According to ωB97X-D3(BJ), the insertion reaction BBr3 + SiCl2 → BBr2SiBrCl2 in the gas phase has a Hirshfeld charge of the boron atom in the product of 0.01 e and a Hirshfeld charge of the silicon atom in the product of 0.24 e.